DFT results

Formula	Space group	System	Theory	Remark	Result
HfZrO4	Pc	N on O's site next to Si on Hf's site, polar orthorhombic phase, Hf and Zr in alternate (001) planes, charge 0, spin 1/2, on the O site with 2 Hf and 1 Zr at a mean 2.11 Å, about C1 symmetry, nucleus: Hf with 6 O at 2.10 to 2.22 Å and 1 N at 2.25 Å, 2.25 Å from the atom with the most spin	DD-PBE0 on HSE06 geometries	this charge is never the stable one	net spin on the atom (in its Voronoi cell) -0.003 electrons
uncovered (111) face of iridium	-	band of the bend of CH bonded to two C and Ir (mixed with the C-C stretch of CH bonded to two C and Ir; bend of CH bonded to two C and Ru; the 3rd highest in wavenumber of 5 such; 2 modes per cell) at the reacting site after the step RuCp2 → Ru(C5H5)* + C5H5*, computational cell 1.0 nm² in area	GGA-PBEsol	not checked against measurements; the product may have lower forms	infrared intensity (per cell, field normal to the surface) 0.0 km/mol
gas-phase electron-impact process MoO$_{2}$Cl$_{2}$·THF + e⁻ → MoOCl$_{2}$·THF + O⁺ + 2 e⁻	-	thf: tetrahydrofuran	ωB97M-V//ωB97X-D3(BJ)	not checked against measurements; a ground state's spin is unsure	thermochemical threshold energy at 0 K 19.05 eV
free-standing (001) slab of antipolar orthorhombic (Pbca) ZrO$_{2}$ with 6 cation layers	-	indices based on a 10.1 × 5.3 × 5.1 Å cell, adsorbate-free, 1 Ti on the Zr sublattice per 53 Å² cell, dopants at surface cation sites	r2SCAN+rVV10	not checked against measurements	mean change on doping in the bond vectors of cation layer 1 (counted from the face near the dopants) 0.13 Å; mean change on doping in the bond vectors of cation layer 2 (counted from the face near the dopants) 0.03 Å; mean change on doping in the bond vectors of cation layer 3 (counted from the face near the dopants) 0.01 Å; mean change on doping in the bond vectors of cation layer 4 (counted from the face near the dopants) 0.01 Å; mean change on doping in the bond vectors of cation layer 5 (counted from the face near the dopants) 0.00 Å; mean change on doping in the bond vectors of cation layer 6 (counted from the face near the dopants) 0.00 Å